Computed values

threefold-coordinated Si atom bonded to two Si and one O, close to the SiO<sub>2</sub>/Si(001) interface, 1.2 Å into the Si from interface 1, total charge 0, reaction: Si-Cl + H2O → Si-OH + HCl; HSE06 + transition-state theory with a kT/h prefactor (remark: one path at one site in one model; an end point may not be fully relaxed; not checked against measurements); order of magnitude, log10(k/s⁻¹), of the forward rate with zero-point vibrational energy correction at 125 °C: -1.9; order of magnitude, log10(k/s⁻¹), of the forward rate with zero-point vibrational energy correction at 400 °C: 4.4